Within HSE, a Bi(Se) center (site 2 of 2) in RbSe in P31m (substitution level 1/18) (remark: doubtful) is found to have a calculated widest gap near the Fermi level of 0.881 eV. Within HSE, K₂PbO₃ in Cmc2₁ is found to have a calculated widest gap near the Fermi level of 2.788 eV and a calculated gap between filled and empty levels of 2.788 eV. Within HSE, Pb substituting for La in rhombohedral LaAlO3 in R-3c (1 in 8) is found to have a calculated widest gap near the Fermi level of 4.472 eV, a calculated gap between filled and empty levels of 0.809 eV, a net spin moment of the cell of 1 μB and a largest spin moment on one atom of 0.204 μB. Measurements on undoped LaAlO3 (perovskite, R-3c) find a band gap of 5.6 eV. Within r2SCAN0, Cd substituting for Mo in Mg2Mo3O8 in P63mc (1 in 6) (remark: doubtful: this method may have relaxed the cell to another structure than the given one) is found to have a calculated widest gap near the Fermi level of 2.612 eV and a calculated gap between filled and empty levels of 2.612 eV. Within HSE, a Zr(Ta) center in Ca₂Ta₂O₇ in C2/m (substitution level 1/6) is found to have a calculated widest gap near the Fermi level of 4.948 eV, a calculated gap between filled and empty levels of 1.192 eV, a net spin moment of the cell of 1 μB and a largest spin moment on one atom of 0.479 μB. Within HSE, a S(O) center (next to 1 Ti and 3 Zn) in Zn₂TiO₄ in P4₃22 (substitution level 1/16) is found to have a calculated widest gap near the Fermi level of 3.200 eV and a calculated gap between filled and empty levels of 3.200 eV. In the lab, undoped Zn2TiO4 (cubic inverse spinel, Fd-3m) shows an optical gap of 3.44 eV (direct Tauc plot, phase assigned within multiphase powder, diffuse reflectance Tauc plot). Sn substituting for As (next to 4 Ga) in In3Ga5As8 in Fmm2 (1 in 16) was studied in HSE, where its calculated widest gap near the Fermi level equals 0.282 eV and its calculated gap between filled and empty levels equals 0.000 eV. Within HSE, a S(Se) center (next to 3 Cr and 1 Mn) in Mn₂Cr₃AlSe₈ in R-3m (substitution level 1/16) is found to have a calculated widest gap near the Fermi level of 1.196 eV, a calculated gap between filled and empty levels of 1.196 eV, a net spin moment of the cell of 38 μB and a largest spin moment on one atom of 4.504 μB. Cd₉Se₃Te₅S in P31m (middle dopant–dopant configuration) was studied in B1WC, where its calculated widest gap near the Fermi level equals 1.164 eV and its calculated gap between filled and empty levels equals 1.164 eV. A neutral V(Cs) center in CsKCdSn in Amm2 (32-atom simulation cell) was studied in HSE12, where its calculated widest gap near the Fermi level equals 0.239 eV and its largest spin moment on one atom equals 0.209 μB. Within HSE, a Se(As) center (site 1 of 2) in Al₃PAs₂ in P6₃mc (substitution level 1/16) is found to have a calculated widest gap near the Fermi level of 1.855 eV and a calculated gap between filled and empty levels of 0.000 eV. A La(Y) center in YSc₂In₃N₆ in P4/mmm (substitution level 1/4) was studied in revPBE0, where its calculated widest gap near the Fermi level equals 1.875 eV and its calculated gap between filled and empty levels equals 1.875 eV. Within mBEEF, a neutral Bi(Tl) center (site 1 of 2) in YTl₂BiS₄ in P2/m (32-atom simulation cell) is found to have a calculated widest gap near the Fermi level of 0.760 eV and a calculated gap between filled and empty levels of 0.000 eV. Within HSE06@PBE, As substituting for N in ZnN2O6 in Pa-3 (1 in 8) is found to have a calculated widest gap near the Fermi level of 4.852 eV and a calculated gap between filled and empty levels of 4.852 eV. Within TASK, Cd3Zn2Se3Te2 in P1 is found to have a calculated widest gap near the Fermi level of 1.733 eV and a calculated gap between filled and empty levels of 1.733 eV. Si substituting for Al (site 4 of 5) in GaAl5P5As in P3m1 (1 in 20) was studied in HSE, where its calculated widest gap near the Fermi level equals 1.625 eV and its calculated gap between filled and empty levels equals 0.000 eV.